| formula | symmetry | theory | result |
|---|---|---|---|
| ScIn4 | I4/m | r2SCAN meta-GGA | R(450 nm) 72 %; R(550 nm) 70 %; R(633 nm) 68 %; R(650 nm) 68 % |
| TlMnSbCl6 | P312 | HSE06 hybrid DFT | largest absolute integrated magnetization in any Mn atomic sphere 4.50 Bohr magnetons |